First-principles data

CrMnRu4Ga2 (#123) by DFT (r2SCAN) -> shear modulus of elasticity 118 GPa, Young's modulus 302 GPa, ν 0.27, density ρ 10.2 g cm⁻³, K 222 GPa, elastic anisotropy (universal index) 0.47
ordered Na1.5Li0.5CeO3 (#12) by DFT (r2SCAN) -> V/N 14 A^3/atom
LaPdPt (#74) by DFT (r2SCAN) -> DOS at EF 0.41 per eV per atom
SrYAl3O7 (#35) by DFT (r2SCAN) -> ΔEf -3.4 eV atom⁻¹
aluminum monoselenide (#194) by r2SCAN+rVV10 -> m*_DOS (electrons) 1.2 m_0, NC (300 K) 3.4e+19 cm^-3, energy distance from the lowest conduction band to the next 0.33 eV, hole effective mass 0.55 m_0, valence-band density-of-states effective mass 1.5 m_0, Nv at room temperature 4.6e+19 cm^-3
Ti3NbZn2 (#123) by DFT (r2SCAN) -> DOS at EF 0.63 per eV per atom
scandium arsenate (#63) by r2SCAN shifted to the HSE06 gap -> n (E ∥ a, λ = 589 nm) 1.78, index of refraction along b at a wavelength of 589 nm 1.87, c-axis refractive index at 589 nm 1.84
Mn2TiS4 (#74) by hybrid DFT (HSE06) -> theoretical band gap Eg 0.0 eV
Tl2AcSbS4 (#74) by r2SCAN+rVV10 -> V/N 28 A^3/atom
Ni8PtAs2 (#8) by DFT (r2SCAN) -> per-atom electron population of the occupied Ni(3d) states 8.9, mean energy of the filled nickel 3d states measured from the Fermi level -1.86 eV, per-atom electron population of the occupied Pt(5d) states 9.1, mean energy of the filled platinum 5d states measured from the Fermi level -3.57 eV, per-atom electron population of the occupied As(4s) states 1.6, mean energy of the filled arsenic 4s states measured from the Fermi level -12.80 eV
BaPd8As4 (#87) by DFT (r2SCAN) -> elastic constant C16 1.1 GPa
Cu3InS4 (Pmn21) by DFT (r2SCAN) -> reflectivity (450 nm) 15 %, reflectivity (550 nm) 10 %, reflectivity (633 nm) 4 %, reflectivity (650 nm) 4 %
CuRhTe4 (P2/m) by r2SCAN+rVV10 -> free-carrier plasma energy without interband screening 2.78 eV, lowest unscreened intraband plasma energy over electric-field directions 1.82 eV, lowest plasmon excitation energy 18.41 eV, solar absorptance of an opaque sample 44 %, T_lum (film thickness 10 nm) 20 %, hyperbolic bandwidth 0.00 eV
Zr2NbPt (P4/mmm) by DFT (r2SCAN) -> minimum Zr–Pt interatomic distance 2.91 Å, minimum Zr–Nb interatomic distance 2.94 Å
Li4BaCu3F12 (Im-3) by hybrid DFT (HSE06) -> maximum absolute site-projected moment within Cu spheres 0.81 μB
C14H10Cl2O2 (#2) by hybrid DFT (HSE06) -> theoretical lowest direct bandgap 4.50 eV, theoretical Eg (with SOC) 4.49 eV
Cs2KHTe (#123) by r2SCAN+rVV10 shifted to the HSE06 gap -> static refractive index n(0) 1.99, high-frequency dielectric constant 3.94, 589 nm refractive index 2.11, Δn(λ → ∞) 0.046, birefringence Δn at 589 nm 0.072, direct absorption edge (α = 1 μm⁻¹) 2.90 eV
C26H29HgNO3 (#1) by r2SCAN+rVV10 -> minimum H–C interatomic distance 1.08 Å, minimum C–O interatomic distance 1.36 Å, nearest-neighbour C–C distance 1.39 Å, minimum N–C interatomic distance 1.45 Å, minimum Hg–C interatomic distance 2.08 Å
C3H2N2O3 (P21/c) by hybrid DFT (HSE06) -> theoretical band gap Eg 4.3 eV
Ba2PtSi (#160) by r2SCAN+rVV10 -> EFG Vzz (Si) -0.74 ×10²¹ V/m², Si quadrupolar asymmetry parameter ηQ 0.00
CsTmS2 (#166) by r2SCAN+rVV10 -> V/N 28 A^3/atom
HfTaPt4 (C2/m) by DFT (r2SCAN) -> elastic constant C11 374 GPa, elastic constant C12 178 GPa, elastic constant C13 167 GPa, elastic constant C22 297 GPa, elastic constant C23 221 GPa, elastic constant C33 313 GPa
bismuth tellurochloride (#186) by r2SCAN+rVV10 -> average atomic basin volume of bismuth from Bader analysis 25.4 Å3, average atomic basin volume of tellurium from Bader analysis 41.4 Å3, average atomic basin volume of chlorine from Bader analysis 32.0 Å3
LaCoZnGa2 (P4/mmm) by DFT (r2SCAN) -> per-atom electron population of the occupied Zn(3d) states 9.9, mean energy of the filled zinc 3d states measured from the Fermi level -7.41 eV, per-atom electron population of the occupied Ga(4s) states 1.2, mean energy of the filled gallium 4s states measured from the Fermi level -6.52 eV, per-atom electron population of the occupied Ga(4p) states 2.2, mean energy of the filled gallium 4p states measured from the Fermi level -2.93 eV
La2AsN (#13) by r2SCAN+rVV10 -> minimum La–N interatomic distance 2.37 Å, minimum La–As interatomic distance 3.04 Å
TbIrSi (#62) by DFT (r2SCAN) -> incompressibility 151 GPa
C9H7FO4 (#2) by r2SCAN+rVV10 -> m*_DOS (electrons) 6.2 m_0, NC (300 K) 3.9e+20 cm^-3, energy distance from the lowest conduction band to the next 0.17 eV, hole effective mass 10 m_0, valence-band density-of-states effective mass 11 m_0, Nv at room temperature 9.5e+20 cm^-3
Ti6AgIn5 (#65) by DFT (r2SCAN) -> ΔEf -0.2 eV atom⁻¹
Sc2ZrRu (Imm2) by DFT (r2SCAN) -> interband contribution to ε2 at 0.5 eV 44, interband contribution to ε2 at 0.75 eV 49, interband contribution to ε2 at 1 eV 37, interband contribution to ε2 at 1.25 eV 24, interband contribution to ε2 at 1.5 eV 21, interband contribution to ε2 at 2 eV 20
RhPd14Ga (#38) by DFT (r2SCAN) -> ΔEf -0.1 eV atom⁻¹
K2PaUTe4 (#10) by r2SCAN+rVV10 -> net magnetization 0.0 μB per atom
Y5CuGa4 (#123) by DFT (r2SCAN) -> elastic constant C11 99.2 GPa, elastic constant C12 51.3 GPa, elastic constant C13 61.4 GPa, elastic constant C33 93.7 GPa, elastic constant C44 51.0 GPa, elastic constant C66 50.0 GPa